DFT results

MoH2(cyclo[CCHCHCHCH])Cp adsorbed on Mo/Si-terminated tetragonal MoSi2(110) by RPBE//rev-vdW-DF2 (remark: the same calculation in rev-vdW-DF2 missed its lab check; an adsorbate's ring lies on the surface, and has nearly left its metal) -> energy of formation from Mo(s), CH$_{4}$(g) and H$_{2}$(g) 11.75 eV
interstitial H near the interface of SiO2 on Si0.5Ge0.5(001) strained to Si, 8.6 Å into the Si0.5Ge0.5 from interface 1, bonded to 1 Ge + 1 Si at charge +1, bonded to 1 Si at charge -1, Fermi level at the VBM of Si0.5Ge0.5, against H2 molecules by DFT-HSE06 (remark: one site in one model; includes a wider rearrangement of the stack; not checked against measurements) -> E$_{form}$(q = +1) 1.30 eV, E$_{form}$(q = 0) 1.86 eV
interstitial O near the interface of amorphous Al2O3 on bixbyite In2O3(001), 7.5 Å into the bixbyite In2O3 from interface 1, bonded to 1 In + 2 O at charge +2, bonded to 4 In at charge -2, Fermi level at the VBM of bixbyite In2O3, against O2 molecules by DFT-HSE06 (remark: one site in one model; not checked against measurements) -> E$_{form}$(q = +1) 0.63 eV, E$_{form}$(q = 0) 1.75 eV
a Si vacancy near the interface of nitrided SiO2 on the polar faces of 4H-SiC, 0.6 Å into the 4H-SiC from interface 1, the Si face, (0001), of 4H-SiC against nitrided SiO2, at a site bonded to 3 C + 1 N, Fermi level at the VBM of 4H-SiC, against Si by DFT-r2SCAN (remark: one site in one model; the defect moves or rebonds away from this site; not checked against measurements) -> E$_{form}$(q = +2) 5.26 eV, E$_{form}$(q = +1) 6.16 eV, E$_{form}$(q = 0) 7.61 eV
cyclo[CCHCHCHCH] adsorbed on Al-terminated RuAl(100) precovered with 3.7 I per nm², supercell area of 1.07 nm² by RPBE//rev-vdW-DF2 (remark: the same calculation in rev-vdW-DF2 missed its lab check on clean surfaces) -> reaction energy of formation from gaseous CH$_{4}$ and gaseous H$_{2}$ 7.36 eV, E$_{ads}$ − E$_{ads}$(clean surface), positive if weaker 0.78 eV
Cu(vtms) adsorbed on Al/Cu-terminated θ-CuAl2(101), vtms: vinyltrimethylsilane, SiC5H12 by r2SCAN+rVV10//rev-vdW-DF2 (remark: the same calculation in rev-vdW-DF2 missed its lab check) -> formation energy relative to Cu(s), CH$_{4}$(g), SiH$_{4}$(g) and H$_{2}$(g) 2.37 eV
an O vacancy near the interface of ZrO2/SiO2 on Si(001), 2.8 Å into the amorphous ZrO2 from interface 3, the second interface of SiO2 with ZrO2, at a site bonded to 4 Zr, Fermi level at the VBM of Si, against O2 molecules by HISS (remark: one site in one model; not checked against measurements) -> E$_{form}$(q = +1) 5.91 eV, E$_{form}$(q = 0) 6.46 eV
additional adsorbed H atom on IrSi(011) (setting b < a < c) with Si termination and a precoverage of 10.2 H per nm², supercell area of 1.57 nm² by RPBE//rev-vdW-DF2 (remark: the same calculation in rev-vdW-DF2 missed its lab check on clean surfaces) -> E$_{f}$ [reference species: H$_{2}$(g)] -0.06 eV, E$_{ads}$ − E$_{ads}$(clean surface), positive if weaker 0.17 eV
CH$_{3}$O adsorbed on Rh(111) with a precoverage of 3.0 PF$_{3}$ nm⁻², supercell area of 1.01 nm² by r2SCAN+rVV10//rev-vdW-DF2 (remark: the same calculation in rev-vdW-DF2 missed its lab check on clean surfaces; the slab's lower magnetic state isn't used) -> ΔE$_{f}$ (vs. CH$_{4}$(g), H$_{2}$O(g), H$_{2}$(g)) 0.76 eV, E$_{ads}$ − E$_{ads}$(clean surface), positive if weaker -0.04 eV
Al vacancy near the interface of SiO$_{2}$ on polar Al$_{0.25}$Ga$_{0.75}$N surfaces, 3.1 Å into the Al0.25Ga0.75N from interface 1, the metal face, (0001), of Al0.25Ga0.75N against SiO2, at a site bonded to 4 N, Fermi level at the VBM of Al0.25Ga0.75N, against fcc Al by DFT-r2SCAN (remark: one site in one model; a broken-symmetry spin state; not checked against measurements) -> E$_{form}$(q = +1) 8.60 eV
CH3CHOH adsorbed on Ru(0001) precovered with 2.9 CH2CHCH2 per nm², 1.02 nm² cell by optB88-vdW//rev-vdW-DF2 (remark: the same calculation in rev-vdW-DF2 missed its lab check on clean surfaces) -> ΔE$_{f}$ (vs. CH$_{4}$(g), H$_{2}$O(g), H$_{2}$(g)) 1.42 eV, E$_{ads}$ − E$_{ads}$(clean surface), positive if weaker 0.17 eV
cyclo[C(CH2O)CHCHCHCH] adsorbed on Ir(100) by r2SCAN+rVV10//rev-vdW-DF2 (remark: the same calculation in rev-vdW-DF2 missed its lab check) -> ΔE$_{f}$ (vs. H$_{2}$O(g), CH$_{4}$(g), H$_{2}$(g)) 4.49 eV